Computed values

Calculations on tetragonal AuCoSr4 [#123] with DFT-PBEsol yield a magnetization M of 0.01 μB per atom.
With DFT-HSE06, we obtain for cubic InFe2Mn [#225] (remark: not the ground state) a density of states within about 0.2 eV of the Fermi energy of 0.616 states/eV per atom, a spin polarisation in the vicinity of the Fermi level of -67.46 % and a largest local magnetic moment (spin contribution) of 4.208 μB.
Calculations on tetragonal GaAgPt2 [#123] with r2SCAN+SOC yield a volume of 15.4 Å^3/atom.
Calculations on zinc blende AlP [#216] (ε_biax = -3% in the (111) plane) with DFT-PBEsol yield a volume of 19.6 Å^3/atom.
Calculations on tetragonal GaB2N2P [#119] with DFT-PBEsol (remark: doubtful) yield a mean electronic dielectric constant ε_∞ of 7.635 and a direction-averaged n(0) of 2.763.
Calculations on tetragonal Au2RhSc [#123] with DFT-HSE06 (remark: doubtful: it includes the strain energy of another functional's geometry) yield an E_form of -0.78 eV/atom.
With rVV10, we obtain for SrIn2I4 [C2/m] (-0.8% biaxial strain in the (010) plane) a volume of 41.9 Å^3/atom.
Calculations on hexagonal ZnPbSSe [#186] (P = 3 GPa) with r2SCAN+rVV10 yield a unit-cell parameter a of 3.838 Å, a c of 14.89 Å, a theoretical density of 6.704 g cm⁻³, an average nearest-neighbor distance ⟨d_NN⟩ of 2.474 Å, a shortest S nearest-neighbour distance of 2.331 Å and a distance from sulfur to the furthest atom in its first coordination sphere of 2.331 Å.
With DFT-r2SCAN, we obtain for monoclinic Ni2ScB2 [#15] an average Sc-site bond length (18 nearest neighbors) of 2.862 Å.
With DFT-HSE06, we obtain for rhombohedral Ni4Ru [#166] (remark: doubtful: the cell isn't fully relaxed) a density of states within about 0.2 eV of the Fermi energy of 0.473 states/eV per atom, a spin polarisation in the vicinity of the Fermi level of -47.39 % and a largest local magnetic moment (spin contribution) of 1.299 μB.
Calculations on trigonal CdPb5S5Se [#156] (uniaxial [0001] strain of +2%) with DFT-HSE06 yield a computed direct gap E_g,dir of 1.108 eV, a strain energy E_s of 1.689 meV/atom and a longitudinal stress in uniaxial tension (+) or compression (−) of 0.953 GPa.
With TPSS, we obtain for LiLaS2 [I41/amd] a conduction-band effective mass of 0.76 m_0.
Calculations on trigonal B3N2As [#156] (P = 2 GPa) with DFT-PBEsol yield a ρλ figure of merit for c-axis transport of 24.92 10⁻¹⁶ Ω m².
With mBEEF, we obtain for orthorhombic ZrZnCu2S2Te2 [#42] (P = 4 GPa) a computed direct gap E_g,dir of 1.473 eV.
Calculations on Zn6SSe5 [P3m1] with DFT-PBEsol yield an elastic stiffness coefficient c13 of 39.00 GPa, an elastic stiffness coefficient c33 of 127.9 GPa, an elastic stiffness coefficient c44 of 24.13 GPa, a Poisson's ratio (Hill) of 0.310, a longitudinal wave velocity of the polycrystalline aggregate of 4.500 km/s and a shear sound speed (polycrystalline) of 2.360 km/s.
Calculations on MoRu [Pm-3m] with DFT-HSE06 (remark: doubtful) yield a density of states within about 0.2 eV of the Fermi energy of 0.805 states/eV per atom, a spin polarisation in the vicinity of the Fermi level of 31.82 % and a largest local magnetic moment (spin contribution) of 0.756 μB.